Simulation summary

With HSEsol, we obtain for InGaBP3 (Imm2, No. 44) a theoretical smallest direct gap of 1.179 eV.
With GAM, we obtain for KYS2 (R-3m, No. 166) (+2% (11-20) biaxial strain) a mean electronic relative permittivity of 4.434 and a long-wavelength refractive index (mean over directions) of 2.106.
Calculations on TiRuIrAl (F-43m) with r²SCAN (remark: without LO-TO splitting) yield a highest zone-center phonon of 329 cm-1.
Calculations on ClF (P21/c) with r2SCAN+D3(BJ) (remark: doubtful) yield a volume of 18.4 Å³/atom.
Calculations on Sc2TiGeO7 (Cm) with rigid-ion Morse (force field) yield an elastic Debye temperature of 575.6 K.
Calculations on HfNiZn2 (F-43m, No. 216) with RPA@r2SCAN yield a formation energy of -0.25 eV/atom.
Calculations on Co4P4SeS3 (R3, No. 146) with LDA+U yield a mean electronic relative permittivity of 18.42 and a long-wavelength refractive index (mean over directions) of 4.292.
Calculations on KLaAg2I6 (R3, No. 146) with r2SCANh yield a theoretical smallest direct gap of 2.957 eV.
With r²SCAN, we obtain for Mg2CdZn2Se5 (I-4m2, No. 119) (remark: without LO-TO splitting) a highest zone-center phonon of 339 cm-1.
Calculations on In2Al2P3As (R3m, No. 160) with r²SCAN yield a density of 3.960 g/cm³, a mean distance to the nearest neighbour of 2.444 Å, a lattice constant a of 4.053 Å, a lattice constant c of 39.92 Å and a mean distance from the Al site to its 4 nearest neighbours of 2.426 Å.
Calculations on In2GaAl2Sb5 (I-4m2, No. 119) with r²SCAN yield a volume of 31.5 Å³/atom.
Calculations on Al3P2As (Pmn2_1, No. 31) with HSE06 yield a theoretical band gap of 1.97 eV.
Calculations on AcSBr (P4/nmm, No. 129) (+2.4% axial strain along [001] at fixed cross-section) with HSE06 yield a theoretical band gap of 4.17 eV.
Calculations on LuCuOS (R-3m, No. 166) with MACE-MPA-0 (machine-learned potential) yield a bulk modulus of 117 GPa.
With r2SCAN+SOC, we obtain for YScIn (P4/nmm, No. 129) a density of states within about 0.2 eV of the Fermi level of 1.076 states/eV per atom.
Calculations on B19 MoPt (uniaxial strain ∥ [001]: -1%) with r²SCAN yield a density of states within about 0.2 eV of the Fermi level of 0.677 states/eV per atom, a mean Fermi velocity of 3.922 10⁵ m/s, an energy relative to the unstrained cell of 2.168 meV/atom and a uniaxial stress, positive in tension of -4.327 GPa.